WMoTe4 [P-6m2], Cl substituting for Te (next to 3 Mo), 1 in 16 | rev-vdW-DF2 | substitution energy -0.14 eV
indium gallium oxide (In3GaO6) [R3], Ge atom occupying a Ga lattice site (GeGa), 1 out of 4 | DFT (PBE) | substitution energy 1.03 eV
indium gallium aluminum nitride (In5GaAlN7) [Cm], As atom occupying a N lattice site (AsN) (site 2 of 7), 1 out of 21 | r2SCAN+D3(BJ)-ATM (remark: doubtful: it includes the strain energy of another functional's geometry) | substitution energy 1.71 eV
Sn5GeSi10 [P2], Mg atom occupying a Sn lattice site (MgSn) (site 2 of 4), 1 out of 10 | SCAN (remark: doubtful: it includes the strain energy of another functional's geometry) | substitution energy 1.03 eV